{"formula": "diamond-cubic Ge", "sg": "Fd-3m", "case": "complex formed by C on a lattice site and the H interstitial (C_Ge–H_i), net spin 1 μB at charge 0 and 0 μB at charge -1, in a metastable form at charge 0", "xc": "HSE06", "remark": "it has rearranged away from the named sites", "transition level above valence band (0/-1) [eV]": 0.10, "transition level below conduction band (0/-1) [eV]": 0.69}
{"formula": "bare Ru(0001)", "case": "reaction AlMe2(OiPr) → AlMe(OiPr)* + Me* (AlMe2(OiPr) = isopropoxodimethylaluminium) at a full inhibitor layer of acetylacetone (enol) (bound by Hacac → C5H7O2* + ½ H2; 2.5 per nm²), less one molecule per cell,, 1.57 nm² cell", "xc": "r2SCAN+rVV10", "remark": "not checked against measurements", "transition-state energy (relative to the separated reactants) [eV]": -1.59, "activation barrier (from the adsorbed state) [eV]": 0.14}
{"formula": "amorphous indium gallium zinc oxide with an atomic ratio of In:Ga:Zn = 4:1:1", "case": "O atom (bonded to 3 In; to 4 In without the defect; 3.33 Å from the defect) at an O vacancy holding one H (charge +1; as H on metal; the missing O was bonded to 4 In; nearest metals In at 2.0 Å, In at 2.3 Å, In at 2.6 Å, In at 2.6 Å and In at 3.5 Å)", "xc": "r2SCAN", "remark": "such values missed their lab check; a learned potential made the glass", "quadrupole coupling C_Q of ¹⁷O [MHz]": -1.66, "field-gradient asymmetry η": 0.60}
{"formula": "MoP", "sg": "P-6m2", "case": "neutral Mo vacancy, rich limits set by the pure elements or spontaneous vacancies, ignoring other compounds", "xc": "r2SCAN", "remark": "not checked against measurements", "formation energy (Mo-rich) [eV]": 2.31, "formation energy (P-rich) [eV]": 0.90}
{"formula": "second intermediate in the aqueous oxidation of the Ga-As bond of Ga(OH)2(H2O)-AsH2 (a cluster model of GaAs) by Br2", "case": "3 further explicit waters, etchant at 1 mol/L, multistep oxidation; at this point: with the bond whole and no new group other than water on the metal after the oxidant has split", "xc": "ωB97M-V/SMD//B3LYP-D4", "Ga-As Wiberg bond order (bond to the leaving group)": 0.64, "intrinsic atomic orbital charge on the central Ga [e]": 1.21, "intrinsic atomic orbital charge on the leaving As [e]": 0.51}
{"formula": "Rh(111) with adsorbed CHCHCHCHCHO", "xc": "rev-vdW-DF2", "shortest bond from adsorbate C to surface Rh [Å]": 2.04, "shortest bond from adsorbate O to surface Rh [Å]": 2.16, "longest C-C bond length within the adsorbate [Å]": 1.46, "C-O bond length within the adsorbate [Å]": 1.35}
{"formula": "a free-standing (111) film of 5 cation layers cut from polar orthorhombic (Pca21) HfO2", "case": "polar axis c, at -1.5% biaxial strain, bare", "xc": "r2SCAN+rVV10", "remark": "not checked against measurements", "in-plane stress along the cell's 7.00 Å edge (of the equally strained bulk crystal, positive if tensile) [GPa]": -6.48, "in-plane stress perpendicular to the cell's 7.00 Å edge (of the equally strained bulk crystal, positive if tensile) [GPa]": -7.35, "in-plane shear stress magnitude along the cell's 7.00 Å edge (of the equally strained bulk crystal) [GPa]": 0.57}
{"formula": "amorphous indium gallium zinc oxide with an atomic ratio of In:Ga:Zn = 2:1:3", "case": "O atom (bonded to 2 In and 1 Ga; 2.88 Å from the defect) at an O vacancy holding one H (charge +1; as H on metal; the missing O was bonded to 1 In, 1 Ga and 2 Zn; nearest metals Ga at 1.8 Å, Zn at 2.0 Å, Zn at 2.4 Å, In at 2.6 Å and Zn at 3.5 Å)", "xc": "r2SCAN", "remark": "not checked against measurements; a learned potential made the glass; without the cell's charged background, about 0.2 eV higher per unit of positive charge; with the core hole its sign may differ", "initial-state O 1s binding-energy shift (relative to its element's mean in the defect-free film) [eV]": 0.31, "initial-state O 1s binding-energy shift (relative to the same atom without the defect) [eV]": 0.08}
{"formula": "amorphous InGaZnO4 cooled from the melt at 270 K/ps", "case": "Zn atom (bonded to 4 O at 1.95 to 1.98 Å), defect-free, quenched sample 6", "xc": "r2SCAN", "remark": "such values missed their lab check; a learned potential made the glass", "quadrupole coupling C_Q of ⁶⁷Zn [MHz]": 8.2, "field-gradient asymmetry η": 0.68}
{"formula": "the gas-phase dissociative electron attachment e⁻ + WF5(OH) → WF5⁻ + OH", "xc": "r2SCAN-D4//ωB97X-D3(BJ)", "remark": "not checked against measurements", "thermochemical threshold energy at 0 K [eV]": 2.27}
{"formula": "amorphous indium gallium zinc oxide with an atomic ratio of In:Ga:Zn = 1:1:2", "case": "Zn atom (bonded to 3 O; 3.46 Å from the defect) at an O vacancy holding two H (charge +2; as one H on metal and a hydroxyl; the missing O was bonded to 1 In, 1 Ga and 2 Zn; nearest metals In at 2.0 Å, Zn at 2.2 Å, Zn at 2.4 Å, Ga at 2.6 Å and Zn at 3.5 Å)", "xc": "r2SCAN", "remark": "such values missed their lab check; a learned potential made the glass; includes a lasting rearrangement of the glass", "quadrupole coupling C_Q of ⁶⁷Zn [MHz]": 50.4, "field-gradient asymmetry η": 0.57}
{"formula": "Ge-terminated Si(001)-(2×1), clean apart from the reaction site, with Ge as the top atomic layer", "case": "reaction SiHCl* → SiH* + Cl* (decomposition of an adsorbed fragment; the group's Cl moves to a surface Ge atom that is three or more bonds from its site) bridging neighbouring atoms of two dimers in one row (Ge and Ge), 2.36 nm² cell", "xc": "r2SCAN+rVV10", "remark": "not checked against measurements; a state with two lone dangling bonds may have a lower, spin-polarized form; the initial surface has a lower form", "reaction energy [eV]": 0.14}
{"formula": "adsorbed C2H2 on the Ni-terminated (100) surface of δ-Ni2Si (axis convention b < a < c)", "xc": "rev-vdW-DF2", "remark": "this method missed its lab check", "adsorption energy (negative if bound) [eV]": -2.09, "formation energy (against CH4(g) and H2(g)) [eV]": 2.42}
{"formula": "the gas-phase dissociative ionization e⁻ + Mo(NMe2)3 → Mo(NMe2)2 + NMe2⁺ + 2 e⁻", "xc": "B2GP-PLYP-D3(BJ)//ωB97X-D3(BJ)", "remark": "not checked against measurements; a ground state's spin is unsure; the ion is taken intact, though it has a lower isomer", "thermochemical threshold energy at 0 K [eV]": 12.06}
{"formula": "N1 Zr1", "sg": "Fm-3m", "case": "Ru at the N position (Ru_N), rich limits set by the pure elements or spontaneous vacancies, ignoring other compounds", "xc": "optB86b-vdW on r2SCAN geometries", "remark": "not checked against measurements", "solution energy (Zr-rich, Ru from bulk Ru) [eV]": 3.68, "solution energy (N-rich, Ru from bulk Ru) [eV]": 6.49}
{"formula": "unimolecular decomposition of isolated CuO⁺ to Cu and O⁺", "xc": "ωB97M-V//ωB97X-D3(BJ)", "remark": "not checked against measurements", "dissociation energy at 0 K [eV]": 7.35}
{"formula": "methylated a-SiO2 (SiOCH model) with 2.8 Si-CH3 and 1.4 OH per nm²", "case": "reaction O-H* + AlH3(NMe3) → O-AlH2(NMe3)* + H2 (AlH3(NMe3) = trihydrido(trimethylamine)aluminium), 1.45 nm² cell", "xc": "rev-vdW-DF2//r2SCAN+rVV10", "remark": "r2SCAN+rVV10 missed its lab check on barriers; one patch of a glass that a learned potential made; the slab may have a lower form", "activation barrier (from the adsorbed state) [eV]": 0.53, "transition-state energy (relative to the separated reactants) [eV]": -0.23}
{"formula": "GaAs", "sg": "F-43m", "case": "C on Ga's site at the perfect screw dislocation, Burgers vector 1/2⟨110⟩, line along ⟨110⟩, core structure: glide set, reconstructed with a double period, one defect per 16.0 Å of line", "xc": "r2SCAN", "remark": "this method missed its lab check in Si", "binding energy to the dislocation (positive if they attract, charge +1) [eV]": 1.10, "binding energy to the dislocation (positive if they attract, charge -1) [eV]": 2.10}
{"formula": "the gas-phase reaction MoO2 → MoO + O", "xc": "ωB97M(2)//PBE0-D3(BJ)", "remark": "not checked against measurements", "bond dissociation enthalpy at 298 K [kJ/mol]": 643.9}
{"formula": "reaction Ni(tmeda)Cl2* + Al* → Ni(tmeda)Cl* + AlCl* on Al/Ni-terminated NiAl(110)", "case": "tmeda: tetramethylethylenediamine", "xc": "rev-vdW-DF2", "Ni-Cl distance in the transition state (breaking bond) [Å]": 2.33, "Cl-Al distance in the transition state (forming bond) [Å]": 2.71, "magnitude of the transition state's imaginary frequency (rigid slab) [cm-1]": 78, "net Bader charge on the adsorbate in the transition state [e]": 0.19, "zero-point correction to the forward barrier [eV]": -0.01}
{"formula": "clean W(110)", "case": "(cyclopentadienyl)tris(dimethylamido)hafnium adsorbed on a full inhibitor layer of methanethiol (bound by MeSH → CH3S* + ½ H2; 8.1 per nm²), less one molecule per cell,, 1.48 nm² cell, gas at 10 Pa", "xc": "transition-state theory on rev-vdW-DF2//r2SCAN+rVV10", "remark": "not checked against measurements; its electronic state is in doubt; the reference layer relaxed to a lower form; with estimated vibrations", "log10 of the equilibrium fractional coverage by the intact molecule, ignoring reactions (250 °C)": -10.3}
{"formula": "bare C54-TiSi2(001)", "case": "Hf(NO3)4 adsorbed, 1.57 nm² cell, gas at 10 Pa", "xc": "transition-state theory on optB88-vdW//r2SCAN+rVV10", "remark": "not checked against measurements; a lower, reacted state exists; a structure isn't fully relaxed; includes a rearrangement of the surface; its electronic state is in doubt; the slab has a lower form", "log10 of the equilibrium fractional coverage by the intact molecule, ignoring reactions (250 °C)": 0.0}
{"formula": "the aqueous cleavage of the Ge-Ge bond of Ge(GeH3)(OH)2-GeH3 (a cluster model of germanium) by water (helped by H3PO4)", "case": "3 further explicit waters, etchant at 1 mol/L, direct path with no adduct", "xc": "LC-ωPBE-D3(BJ)/SMD//B3LYP-D4", "remark": "this method missed its lab check; in ωB97M-V/SMD it lies below a neighboring minimum, so is no barrier from that side", "Gibbs energy of the first transition state relative to the separated reactants (Ge-O forms, Ge-Ge breaks and H transfer, 25 °C) [kJ/mol]": 148.0}
{"formula": "gas-phase dissociative ionization e⁻ + InMe2(acac) → InMe2⁺ + acac + 2 e⁻", "case": "acac: acetylacetonato", "xc": "B2GP-PLYP-D3(BJ)//ωB97X-D3(BJ)", "remark": "not checked against measurements", "thermochemical threshold energy at 0 K [eV]": 10.02}